Simulation summary

monoclinic Tl<sub>2</sub>Li<sub>3</sub>I<sub>5</sub> in C2/m, no. 12 | r²SCAN shifted to the HSE06 gap + spin-orbit coupling | static refractive index n(0): 2.18 | ε<sub>∞</sub>: 4.74 | n(589 nm): 2.30 | double refraction at long wavelengths: 0.032 | optical anisotropy Δn (589 nm): 0.045 | Abbe's number: 12
monoclinic C<sub>4</sub>H<sub>12</sub>I<sub>5</sub>N in C2/c, no. 15 | r²SCAN+rVV10 shifted to the HSE06 gap | static refractive index n(0): 2.51 | ε<sub>∞</sub>: 6.31 | n(589 nm): 4.72 | double refraction at long wavelengths: 1.138 | optical anisotropy Δn (589 nm): 3.925 | photon energy at which the direct absorption coefficient reaches 1 μm⁻¹: 1.95 eV
cubic AlLiGe in F-43m, no. 216 | r²SCAN shifted to the HSE06 gap | static refractive index n(0): 3.62 | ε<sub>∞</sub>: 13.1 | n(589 nm): 4.57 | photon energy at which the direct absorption coefficient reaches 1 μm⁻¹: 2.20 eV | calculated excess of the optical onset over the energy gap: 1.78 eV | photon energy at which the direct absorption coefficient reaches 10 μm⁻¹: 2.38 eV
rhombohedral TcY<sub>6</sub>O<sub>12</sub> in R-3, no. 148 | r²SCAN shifted to the HSE06 gap | static refractive index n(0): 2.16 | ε<sub>∞</sub>: 4.65 | n(589 nm): 2.22 | double refraction at long wavelengths: 0.052 | optical anisotropy Δn (589 nm): 0.029 | photon energy at which the direct absorption coefficient reaches 1 μm⁻¹: 1.75 eV
triclinic GaInS<sub>3</sub> in P1, no. 1 | r²SCAN+rVV10 shifted to the HSE06 gap | static refractive index n(0): 2.48 | ε<sub>∞</sub>: 6.17 | n(589 nm): 2.67 | double refraction at long wavelengths: 0.070 | optical anisotropy Δn (589 nm): 0.129 | photon energy at which the direct absorption coefficient reaches 1 μm⁻¹: 1.86 eV
rhombohedral AgRbB<sub>2</sub>Br<sub>8</sub> in R-3, no. 148 | r²SCAN+rVV10 shifted to the HSE06 gap | static refractive index n(0): 1.89 | ε<sub>∞</sub>: 3.57 | n(589 nm): 1.93 | double refraction at long wavelengths: 0.008 | optical anisotropy Δn (589 nm): 0.008 | Abbe's number: 34
monoclinic WSr<sub>3</sub>N<sub>4</sub> in C2/c, no. 15 | r²SCAN shifted to the HSE06 gap | static refractive index n(0): 2.20 | ε<sub>∞</sub>: 4.85 | n(589 nm): 2.30 | double refraction at long wavelengths: 0.029 | optical anisotropy Δn (589 nm): 0.033 | Abbe's number: 16
tetragonal PaRaO<sub>2</sub>N in P4/mmm, no. 123 | r²SCAN shifted to the HSE06 gap + spin-orbit coupling | static refractive index n(0): 2.22 | ε<sub>∞</sub>: 4.94 | n(589 nm): 2.29 | double refraction at long wavelengths: 0.270 | optical anisotropy Δn (589 nm): 0.307 | Abbe's number: 24
KMnCl3·2H2O in P-1 | r²SCAN+U shifted to the HSE06 gap | static refractive index n(0): 1.62 | ε<sub>∞</sub>: 2.63 | n(589 nm): 1.64 | double refraction at long wavelengths: 0.071 | optical anisotropy Δn (589 nm): 0.075 | Abbe's number: 48
rhombohedral Tm<sub>3</sub>PmLi<sub>4</sub>Se<sub>8</sub> in R-3m, no. 166 | r²SCAN shifted to the HSE06 gap | static refractive index n(0): 2.47 | ε<sub>∞</sub>: 6.12 | n(589 nm): 2.65 | double refraction at long wavelengths: 0.112 | optical anisotropy Δn (589 nm): 0.155 | photon energy at which the direct absorption coefficient reaches 1 μm⁻¹: 3.41 eV
monoclinic C<sub>11</sub>H<sub>8</sub>AuCl<sub>2</sub>N in Cc, no. 9 | r²SCAN+rVV10 shifted to the HSE06 gap | static refractive index n(0): 1.99 | ε<sub>∞</sub>: 3.98 | n(589 nm): 2.09 | double refraction at long wavelengths: 0.541 | optical anisotropy Δn (589 nm): 0.639 | Abbe's number: 14
Cu2GaBSe4 in I-4 | r²SCAN shifted to the HSE06 gap | static refractive index n(0): 2.82 | ε<sub>∞</sub>: 7.94 | n(589 nm): 3.17 | double refraction at long wavelengths: 0.003 | optical anisotropy Δn (589 nm): 0.071 | photon energy at which the direct absorption coefficient reaches 1 μm⁻¹: 2.23 eV
orthorhombic KAsH<sub>2</sub> in Pmmn, no. 59 | r²SCAN shifted to the HSE06 gap | static refractive index n(0): 1.86 | ε<sub>∞</sub>: 3.44 | n(589 nm): 1.97 | double refraction at long wavelengths: 0.104 | optical anisotropy Δn (589 nm): 0.210 | photon energy at which the direct absorption coefficient reaches 1 μm⁻¹: 2.56 eV
hexagonal NdCeH<sub>2</sub>Br<sub>4</sub> in P-6m2, no. 187 | r²SCAN+rVV10 shifted to the HSE06 gap | static refractive index n(0): 1.89 | ε<sub>∞</sub>: 3.57 | n(589 nm): 1.92 | double refraction at long wavelengths: 0.071 | optical anisotropy Δn (589 nm): 0.079 | Abbe's number: 44
cubic Cs<sub>3</sub>SbTe<sub>4</sub> in I-43m, no. 217 | r²SCAN+rVV10 shifted to the HSE06 gap | static refractive index n(0): 2.34 | ε<sub>∞</sub>: 5.47 | n(589 nm): 3.14 | photon energy at which the direct absorption coefficient reaches 1 μm⁻¹: 2.02 eV | calculated excess of the optical onset over the energy gap: 0.48 eV | photon energy at which the direct absorption coefficient reaches 10 μm⁻¹: 2.22 eV
monoclinic C<sub>16</sub>H<sub>16</sub>ClMnN<sub>2</sub>O<sub>3</sub> in P2<sub>1</sub>, no. 4 | r²SCAN+rVV10 shifted to the HSE06 gap | static refractive index n(0): 1.83 | ε<sub>∞</sub>: 3.36 | n(589 nm): 1.90 | double refraction at long wavelengths: 0.391 | optical anisotropy Δn (589 nm): 0.444 | Abbe's number: 17